DFT results

According to transition-state theory on optB88-vdW//r2SCAN+rVV10, the reaction Ru(tmm)(CO)3 → C7H5O3Ru* + H* (by C-H scission; Ru(tmm)(CO)3 = tricarbonyl(trimethylenemethane)ruthenium) at a full inhibitor layer of CF3C2H4SH (bound by CF3C2H4SH → C3H4SF3* + ½ H2; 5.7 per nm²) on bare Ru(0001) surface (1.57 nm² periodic slab, gas held at 10 Pa) (remark: not checked against measurements; a surface atom is drawn up, over an unknown barrier; from a constrained structure, not a true saddle; with estimated vibrations) has a common logarithm of the forward reaction rate coefficient (per second, from the adsorbed state) at 250 °C of -57.3.

At the r2SCAN+rVV10 level, the reaction Ru(EtCp)2 → RuC14H17* + H* (Ru(EtCp)2 = bis(ethylcyclopentadienyl)ruthenium) at a full inhibitor layer of aniline (bound by aniline → C6H6N* + H*; 1.4 per nm²), less one molecule per cell, on dried amorphous SiO2, with strained, exposed Si and 1.4 free OH per nm² (1.45 nm² cell) (remark: an unconfirmed saddle; one patch of a glass that a learned potential made; the slab has a lower form) shows a dTS(H–O), reacting atoms of 2.20 Å, a dTS(C–Si), reacting atoms of 1.92 Å, a dTS(O–Si), reacting atoms of 2.46 Å and a dTS(C–H), reacting atoms of 1.11 Å.

At the transition-state theory on r2SCAN+rVV10 level, MoO2Cl2 adsorbed on bare Rh(111) surface (0.99 nm² surface unit cell) (remark: r2SCAN+rVV10's magnetism here may be an artefact) shows an Arrhenius activation energy of molecular desorption at 250 °C of 2.22 eV, a log10 of the desorption prefactor of the molecularly adsorbed species in s⁻¹ at 250 °C of 17.3, a log10 of the rate coefficient for molecular desorption in s⁻¹ at 150 °C of -9.2, a log10 of the rate coefficient for molecular desorption in s⁻¹ at 250 °C of -4.1, a log10 of the rate coefficient for molecular desorption in s⁻¹ at 350 °C of -0.7 and a log10 of the rate coefficient for molecular desorption in s⁻¹ at 450 °C of 1.8.

According to transition-state theory on optB88-vdW//r2SCAN+rVV10, the reaction Ru(EtCp)* + H2 → RuH* + EtCpH on β-Si3N4(0001) with 6.0 OH and 6.0 NH per nm², carrying the product of O-H* + Ru(EtCp)(NC4H4) → O-Ru(EtCp)* + pyrrole (1.50 nm² periodic slab, gas held at 10 Pa) (remark: not checked against measurements; a spin crossing wasn't calculated; other bonds change too; the saddle may be that of another motion; the slab has a lower form; with estimated vibrations) has a log10 of the site-normalised net rate (s⁻¹) at 150 °C, parallel reactions not considered of -40.7, a log10 of the site-normalised net rate (s⁻¹) at 250 °C, parallel reactions not considered of -32.4, a log10 of the site-normalised net rate (s⁻¹) at 350 °C, parallel reactions not considered of -26.8 and a log10 of the site-normalised net rate (s⁻¹) at 450 °C, parallel reactions not considered of -22.7.

At the rev-vdW-DF2//r2SCAN+rVV10 level, the reaction MoF6 → MoF5* + F* at a full inhibitor layer of ethanol (bound by EtOH → C2H5O* + ½ H2; 6.7 per nm²) on bare W(110) (1.48 nm² cell) (remark: not checked against measurements) shows a reaction energy with the products still adsorbed, referenced to the separated reactants of -2.01 eV.

At the transition-state theory on rev-vdW-DF2//r2SCAN+rVV10 level, the reaction MoO2Cl2 → MoO2Cl* + Cl* at a full inhibitor layer of pyridine (bound by pyridine → C5H4N* + ½ H2; 5.2 per nm²) on distorted bare cubic TaN(100) surface (1.54 nm² periodic slab, gas held at 10 Pa) (remark: not checked against measurements; the adsorbed precursor is ionized, so this holds only at about one per cell; the ideal slab's distortion is peculiar to this cell; the product can fall back, so it assumes a further step that takes 1 s; the reference layer relaxed to a lower form; with estimated vibrations) shows a log10 of the site-normalised net rate (s⁻¹) at 250 °C, parallel reactions not considered of -22.4, a log10 of the site-normalised net rate (s⁻¹) at 400 °C, parallel reactions not considered of -20.0 and a log10 of the site-normalised net rate (s⁻¹) at 550 °C, parallel reactions not considered of -19.1.

According to transition-state theory on r2SCAN+rVV10, the reaction O-H* + MoO2Cl2 → O-MoO2Cl* + HCl at a full inhibitor layer of bis(dimethylamino)dimethylsilane (bound by SiMe2(NMe2)2 + H* → SiC4H12N* + C2H7N; 2.0 per nm²), less one molecule per cell, on amorphous MoO3 with 4.1 OH per nm² (a model of molybdenum's native oxide) (1.46 nm² cell, gas at 10 Pa) (remark: not checked against measurements; one patch of a glass that a learned potential made; with estimated vibrations) has a log10 of the site-normalised net rate (s⁻¹) at 250 °C, parallel reactions not considered of 2.4, a log10 of the site-normalised net rate (s⁻¹) at 400 °C, parallel reactions not considered of 1.7 and a log10 of the site-normalised net rate (s⁻¹) at 550 °C, parallel reactions not considered of 1.3.

According to r2SCAN+rVV10, the reaction Ru(CO)3(tmm·H)* + H2 → RuH(CO)3* + tmm·H2 on TiN(111), with a full layer of O in the places of the next N, and H on one O in three, carrying the product of O-H* + Ru(tmm)(CO)3 → O-Ru(CO)3(tmm·H)* (0.93 nm² cell) (remark: the precursor's own reaction is doubtful; the reference surface relaxed to a lower form) has a Ru–H bond length of the newly formed bond in the product of 1.55 Å.